HSE06+D3(BJ) gives C10H6Cl2AuI4N2 (P-1) (biaxially strained by -3% in the (001) plane, cell otherwise fixed) a calculated band gap of 0.00 eV. MS2 predicts that RbLiSiF6 (P312) has a calculated band gap of 7.62 eV.